Computed values

crystal & symmetry & system & theory & remark & magnetization M [μB per atom] \\
\hline
Cu$_2$V$_2$O$_7$ (copper divanadate) & Fdd2 & (010)-oriented surface, 10.2 Å film & r2SCAN meta-GGA & not the ground state & 0.18 \\
MnFeNi2 & Pmmm & (110) surface, 6.0 Å film & DFT (PBEsol) & not the ground state & 1.81 \\